First-principles data

Crystal; Symmetry; Case; Functional; Remark; Average electron effective mass [m_e]
tetragonal magnesium metaborate; I4/m; -; PBEsol; -; 0.60
tetragonal CsRb2TcO4; I-4; -; HSEsol; -; 1.30
monoclinic La7O5F11; C2; -; PBEsol; -; 1.36
cubic PbZrS3; Pm-3m; -; LDA; doubtful; 0.23
orthorhombic carbon disulphide; Pbcn; -; rVV10; doubtful; 1.23
trigonal Mg5HgS4Se2; P3m1; -; r2SCAN; -; 0.27
C24H16F4I2N2; P-1; -; rVV10; doubtful; 5.52
hexagonal Na3Ba3As2Bi; P-62m; at p = 1.5 GPa; PBEsol; -; 0.22
trigonal NaGeBiTe3; P3m1; ε = +2% along [0001], all other strain components zero; PBEsol; -; 0.15
triclinic SbAs7O12; P1; -; rev-vdW-DF2; -; 1.23
Al4PAsSb2; Cm; -3% uniaxial strain along [001]; mBJ; -; 0.41
trigonal SrSiTaVO8; P3; -; r2SCAN; -; 4.32
C12H12N2Te2; P-1; +3% uniaxial strain along [001], other dimensions held; rVV10; -; 0.95
hexagonal ordered Si0.5Ge0.5; P-6m2; +0.75% (10-10) biaxial strain; PBEsol; doubtful: the gap is so narrow that the bands may be inverted; 0.32
tetragonal Pb2Mg2SSe3; P4mm; at p = 4.5 GPa; mTASK; -; 0.31
rhombohedral InGaMgO4; R3m; -; r2SCAN; -; 0.27